Simulation summary

* c-BN, substitutional vanadium on the B site, charge +1, spin 1/2, about D2d symmetry, nucleus: B with 4 N at 1.55 to 1.57 Å, 4.44 Å from the atom with the most spin, mean of 8 alike: DD-PBE0 on HSE06 geometries isotropic component of the boron-11 hyperfine interaction 0.27 MHz, A_dip(¹¹B) (A∥ = A_iso + 2A_dip) 0.28 MHz, boron-11 quadrupole coupling constant (QCC) -0.17 MHz, integrated spin magnetization in the atom's Voronoi volume 0.000 electrons